formula  symmetry  method  remark  formation energy [eV/atom]
Ta2Co3Ir  R-3m  r2SCAN meta-GGA  -  -0.27
AuSbSn  R-3m  r2SCAN meta-GGA  doubtful: it relaxed to a cell whose proportions differ from the given one's by over 8%  0.01